Calculated properties

| formula | symmetry | system | functional | result | measured |
|---|---|---|---|---|---|
| ordered HgSe0.5S0.5 | P3_221 | - | DFT (r2SCAN) | crystal density 7.96 g/cm3; decomposition energy ΔE_d (compound minus competing phases) 4 meV per atom; cohesive energy per atom 1.85 eV/atom | - |
| NaSrVF6 | P2_12_12_1 | - | r2SCAN+U | crystal density 3.53 g/cm3; decomposition energy ΔE_d (compound minus competing phases) 9 meV per atom | - |
| AgTe5 | Cmcm | - | r2SCAN+rVV10 | crystal density 7.03 g/cm3; decomposition energy ΔE_d (compound minus competing phases) 22 meV per atom; cohesive energy per atom 2.61 eV/atom; density of states at the Fermi level 0.53 per eV per atom | - |
| Ca3Al2Si3O12 | Ia-3d | - | r2SCAN+rVV10 | crystal density 3.63 g/cm3; decomposition energy ΔE_d (compound minus competing phases) -43 meV per atom; cohesive energy per atom 6.51 eV/atom | density = 3.59 g/cm³ (grossularite) |
| TaWO5 | P-1 | - | r2SCAN+U | crystal density 8.81 g/cm3; decomposition energy ΔE_d (compound minus competing phases) 44 meV per atom | - |
| Ca2Pd6P3 | P-62m | - | DFT (r2SCAN) | crystal density 7.12 g/cm3; decomposition energy ΔE_d (compound minus competing phases) 14 meV per atom; cohesive energy per atom 4.40 eV/atom; density of states at the Fermi level 0.24 per eV per atom | - |
| InAs3Se6 | P2_1/m | - | r2SCAN+rVV10 | crystal density 5.34 g/cm3; decomposition energy ΔE_d (compound minus competing phases) 23 meV per atom; cohesive energy per atom 3.05 eV/atom | - |
| Ag2Cu2TiS4 | I-42m | no spin | r2SCAN+rVV10 | crystal density 4.91 g/cm3; cohesive energy per atom 4.19 eV/atom | - |
| Sr2La2O5 | Cmcm | - | DFT (r2SCAN) | crystal density 5.62 g/cm3; cohesive energy per atom 6.16 eV/atom | - |
| Ge3Ir2Te3 | R-3 | - | DFT (r2SCAN) | crystal density 8.95 g/cm3; decomposition energy ΔE_d (compound minus competing phases) -44 meV per atom; cohesive energy per atom 4.49 eV/atom | - |
| In4GeS4 | Pa-3 | - | r2SCAN+rVV10 | crystal density 4.84 g/cm3; decomposition energy ΔE_d (compound minus competing phases) -9 meV per atom; cohesive energy per atom 3.63 eV/atom | - |
| ordered In0.75Ga0.25Sb | I-42m | - | r2SCAN+rVV10 | crystal density 5.67 g/cm3; decomposition energy ΔE_d (compound minus competing phases) 5 meV per atom; cohesive energy per atom 2.97 eV/atom | - |
| Y2V3O9 | P2_1 | - | r2SCAN+U | crystal density 4.94 g/cm3; decomposition energy ΔE_d (compound minus competing phases) 108 meV per atom | - |
| SrPa2O6 | P-3m1 | - | rev-vdW-DF2 | crystal density 8.49 g/cm3; decomposition energy ΔE_d (compound minus competing phases) 26 meV per atom | - |
| GdCuS2 | P21/c | - | DFT (r2SCAN) | crystal density 6.24 g/cm3; decomposition energy ΔE_d (compound minus competing phases) -24 meV per atom; cohesive energy per atom 5.05 eV/atom | - |
| CsFe2As2 | I4/mmm | - | DFT (r2SCAN) | crystal density 5.39 g/cm3; decomposition energy ΔE_d (compound minus competing phases) -80 meV per atom; cohesive energy per atom 3.56 eV/atom | - |
| Sm2MgS4 | Fd-3m | - | r2SCAN+rVV10 | crystal density 4.18 g/cm3; decomposition energy ΔE_d (compound minus competing phases) 90 meV per atom | - |
| Y2CrO6 | I-42m | - | DFT (r2SCAN) | crystal density 4.45 g/cm3; decomposition energy ΔE_d (compound minus competing phases) 8 meV per atom; cohesive energy per atom 6.20 eV/atom | - |
| CdMnGa4Se8 | P-4 | - | r2SCAN+rVV10 | crystal density 5.10 g/cm3; decomposition energy ΔE_d (compound minus competing phases) 1 meV per atom; cohesive energy per atom 3.50 eV/atom | - |
| UNi2Sn2 | I4/mmm | - | DFT (r2SCAN) | crystal density 9.93 g/cm3; decomposition energy ΔE_d (compound minus competing phases) 69 meV per atom; cohesive energy per atom 4.50 eV/atom; density of states at the Fermi level 0.50 per eV per atom | - |
| ordered BeTe0.75Se0.25 | P-4m2 | - | r2SCAN+rVV10 | crystal density 4.92 g/cm3; decomposition energy ΔE_d (compound minus competing phases) 28 meV per atom; cohesive energy per atom 3.77 eV/atom | - |
| ordered Mg0.25Cd0.75Se | P-43m | - | r2SCAN+rVV10 | crystal density 5.06 g/cm3; decomposition energy ΔE_d (compound minus competing phases) 8 meV per atom; cohesive energy per atom 2.98 eV/atom | - |
| TlPb4Se5 | I4/mmm | - | DFT (r2SCAN) | crystal density 8.14 g/cm3; decomposition energy ΔE_d (compound minus competing phases) 15 meV per atom; cohesive energy per atom 3.20 eV/atom; density of states at the Fermi level 0.17 per eV per atom | - |
| NaLaSiO4 | Pnma | - | DFT (r2SCAN) | crystal density 4.52 g/cm3; decomposition energy ΔE_d (compound minus competing phases) 7 meV per atom; cohesive energy per atom 6.17 eV/atom | - |
| VBO4 | I-4 | - | DFT (r2SCAN) | crystal density 2.48 g/cm3; decomposition energy ΔE_d (compound minus competing phases) 17 meV per atom; cohesive energy per atom 6.19 eV/atom | - |
| Y2IrGe | Amm2 | - | DFT (r2SCAN) | crystal density 8.26 g/cm3; decomposition energy ΔE_d (compound minus competing phases) 24 meV per atom; cohesive energy per atom 5.75 eV/atom; density of states at the Fermi level 0.54 per eV per atom | - |
| Sr2TaVO6 | I4/m | - | r2SCAN+U | crystal density 6.71 g/cm3; decomposition energy ΔE_d (compound minus competing phases) -46 meV per atom | - |
| SnV2O6 | P4_2/mnm | - | DFT (r2SCAN) | crystal density 5.55 g/cm3; decomposition energy ΔE_d (compound minus competing phases) 36 meV per atom; cohesive energy per atom 5.64 eV/atom | - |
| YBi3Se6 | R-3 | - | r2SCAN+rVV10 | crystal density 6.36 g/cm3; decomposition energy ΔE_d (compound minus competing phases) 101 meV per atom; cohesive energy per atom 3.58 eV/atom | - |
| Y6Ir5 | C2/m | - | r2SCAN+rVV10 | crystal density 10.06 g/cm3; decomposition energy ΔE_d (compound minus competing phases) 97 meV per atom; cohesive energy per atom 6.56 eV/atom; density of states at the Fermi level 0.449 per eV per atom | - |
| Zr4NiSb | P4/mcc | no spin | DFT (r2SCAN) | crystal density 7.25 g/cm3; cohesive energy per atom 5.42 eV/atom; density of states at the Fermi level 0.774 per eV per atom | - |
| TlCu2Se3 | Cc | - | hybrid DFT (HSE06) | crystal density 6.64 g/cm3; decomposition energy ΔE_d (compound minus competing phases) 40 meV per atom | - |